First-principles data

methylated amorphous SiO2 (a model of SiOCH), with 2.8 Si-CH3 and 1.4 OH per nm², reaction Ru(PhEt)(Et-chd) → Ru(PhEt)* + Et-chd (Ru(PhEt)(Et-chd) = (1-ethyl-1,4-cyclohexadiene)(ethylbenzene)ruthenium) at a full inhibitor layer of bis(dimethylamino)dimethylsilane (bound by SiMe2(NMe2)2 + H* → SiC4H12N* + C2H7N; 0.7 per nm²), 1.45 nm² cell; HSE06-D3(BJ)//r2SCAN+rVV10 (remark: not checked against measurements; a spectator ligand has slipped on or left its metal; one patch of a glass that a learned potential made; the slab may have a lower form); reaction energy including product desorption, relative to the separated reactants 3.14 eV